{"compound": "In2GaP2As", "space_group": "Cm, #8", "system": "Sb(P) defect (site 2 of 4), substitution level 1/12", "method": "r2SCAN+SOC", "remark": "doubtful: it includes the strain energy of another functional's geometry", "ΔE_sub [eV]": 0.8}
{"compound": "wurtz-stannite MgCu2SiSe4", "system": "Rh(Si) defect, substitution level 1/4", "method": "PET-OMat-S (machine-learned potential)", "ΔE_sub [eV]": 1.7}
{"compound": "LaAl4", "space_group": "Immm, #71", "system": "Y(La) defect, substitution level 1/5", "method": "DFT-PBEsol", "ΔE_sub [eV]": 0.6}
{"compound": "Ba2Ga3Al", "space_group": "Fmmm, #69", "system": "La(Ba) defect (next to 4 Al and 8 Ga), substitution level 1/8", "method": "PET-OMat-S (machine-learned potential)", "ΔE_sub [eV]": -0.4}
{"compound": "Ti5Ta3N4", "space_group": "P4mm, #99", "system": "Cl(N) defect (site 4 of 4), substitution level 1/16", "method": "SOGGA", "remark": "doubtful: it includes the strain energy of another functional's geometry", "ΔE_sub [eV]": 4.6}
{"compound": "ZnIn2Se4 (zinc indium selenide)", "system": "Ga(Zn) defect in a sheet, substitution level 1/4", "method": "r2SCAN+D3(BJ)", "remark": "doubtful: it includes the strain energy of another functional's geometry", "ΔE_sub [eV]": -0.3}
{"compound": "Pt7NiSi8", "space_group": "Pm, #6", "system": "Au(Pt) defect (site 7 of 7), substitution level 1/14", "method": "PET-OMat-S (machine-learned potential)", "ΔE_sub [eV]": 1.8}
{"compound": "Ni3Cu3S8", "space_group": "R-3m, #166", "system": "Li(Cu) defect (6-fold site), substitution level 1/6", "method": "MACE-MPA-0 (machine-learned potential)", "ΔE_sub [eV]": -1.1}
{"compound": "Ga2Al4AsSb5", "space_group": "Pmm2, #25", "system": "Ge(Ga) defect, substitution level 1/8", "method": "PET-OMat-S (machine-learned potential)", "ΔE_sub [eV]": 0.8}
{"compound": "Rh2Cu", "space_group": "P-3m1, #164", "system": "Zn(Cu) defect, substitution level 1/9", "method": "DFT-PBEsol", "ΔE_sub [eV]": -0.7}
{"compound": "Rb2PdAgF6", "space_group": "I4/mmm", "system": "Ba substituting for Rb, 1 in 6", "method": "mBEEF", "remark": "doubtful: it includes the strain energy of another functional's geometry", "ΔE_sub [eV]": -3.1}
{"compound": "Au4Zn3In", "space_group": "Pmma, #51", "system": "Pb(In) defect, substitution level 1/4", "method": "OFR2", "remark": "doubtful: it includes the strain energy of another functional's geometry", "ΔE_sub [eV]": 0.8}
{"compound": "MgTa2O6", "space_group": "P42/mnm", "system": "Re substituting for Ta, 1 in 8", "method": "DFT (LDA)", "remark": "doubtful: it includes the strain energy of another functional's geometry", "ΔE_sub [eV]": 5.9}
{"compound": "Ti3Rh2Pt2", "space_group": "C2/m, #12", "system": "Fe(Pt) defect, substitution level 1/8", "method": "MACE-MPA-0 (machine-learned potential)", "ΔE_sub [eV]": 1.3}
{"compound": "wurtzite boron phosphide", "system": "Pd(B) defect, substitution level 1/36", "method": "DFT (LDA)", "remark": "doubtful: it includes the strain energy of another functional's geometry", "ΔE_sub [eV]": 3.3}
{"compound": "SrSc2O4 (strontium scandate)", "space_group": "Cmcm, #63", "system": "La(Sr) defect, substitution level 1/6", "method": "MACE-MPA-0 (machine-learned potential)", "ΔE_sub [eV]": -1.2}
{"compound": "L12 Fe3Ga", "system": "Ag(Ga) defect, substitution level 1/8", "method": "DFT-HSE06", "ΔE_sub [eV]": 1.4}
{"compound": "SrAl2S4", "space_group": "Cccm", "system": "Sn substituting for Al, 1 in 12", "method": "DFT-PBEsol", "ΔE_sub [eV]": 2.9}
{"compound": "MgScPtCu", "space_group": "F-43m, #216", "system": "Ni(Pt) defect, substitution level 1/8", "method": "optB88-vdW", "remark": "doubtful: it includes the strain energy of another functional's geometry", "ΔE_sub [eV]": 1.7}
{"compound": "Zn3S2Se", "space_group": "P3m1, #156", "system": "Cl(Se) defect, substitution level 1/4", "method": "DFT-r2SCAN", "ΔE_sub [eV]": 1.6}
{"compound": "Hf5Ge3", "space_group": "P6_3/mcm, #193", "system": "Nb(Hf) defect (8-fold site), substitution level 1/20", "method": "DFT-HSE06", "ΔE_sub [eV]": -0.2}
{"compound": "Sn5S4Se6", "space_group": "P3m1, #156", "system": "Sb(Sn) defect (site 4 of 5), substitution level 1/15", "method": "HSE06+D3(BJ)", "remark": "doubtful: it includes the strain energy of another functional's geometry", "ΔE_sub [eV]": 1.2}
{"compound": "KAuBr6", "space_group": "P-1, #2", "system": "Sr(K) defect, substitution level 1/4", "method": "vdW-DF", "remark": "doubtful: it includes the strain energy of another functional's geometry", "ΔE_sub [eV]": -2.2}
{"compound": "Ga4NP3", "space_group": "R3m", "system": "Se substituting for P (site 2 of 3), 1 in 12", "method": "DFT-HSE06", "remark": "doubtful: it includes the strain energy of another functional's geometry", "ΔE_sub [eV]": 0.1}
{"compound": "ScCu4Ga3O8", "space_group": "P2/m, #10", "system": "Cd(Ga) defect (site 3 of 3), substitution level 1/6", "method": "DFT-PBEsol", "ΔE_sub [eV]": 2.9}
{"compound": "LiScAuAl", "space_group": "F-43m", "system": "Lu substituting for Sc, 1 in 8", "method": "PET-OMat-S (machine-learned potential)", "ΔE_sub [eV]": 0.1}
{"compound": "Si4CGe3", "space_group": "P-4m2, #115", "system": "As(Ge) defect (site 1 of 2), substitution level 1/12", "method": "AM05", "remark": "doubtful: it includes the strain energy of another functional's geometry", "ΔE_sub [eV]": -0.1}
{"compound": "PtSi2", "space_group": "Pnnm", "system": "Sn substituting for Pt, 1 in 8", "method": "vdW-DF-C09", "remark": "doubtful: it includes the strain energy of another functional's geometry", "ΔE_sub [eV]": 2.5}
{"compound": "Ca4Ag2InGa", "space_group": "R-3m, #166", "system": "Zn(Ga) defect, substitution level 1/4", "method": "optB88-vdW", "remark": "doubtful: it includes the strain energy of another functional's geometry", "ΔE_sub [eV]": 0.6}
{"compound": "Hg4BiS2Cl5", "space_group": "P21", "system": "Cd substituting for Hg (site 2 of 4), 1 in 8", "method": "DFT-PBEsol", "ΔE_sub [eV]": -0.8}
{"compound": "Nb3CN2", "space_group": "P2_1, #4", "system": "As(N) defect (site 1 of 2), substitution level 1/8", "method": "r2SCAN+SOC", "ΔE_sub [eV]": 4.8}
{"compound": "stannite-type CZTSe", "system": "Cr(Cu) defect, substitution level 1/8", "method": "DFT-r2SCAN", "ΔE_sub [eV]": 0.2}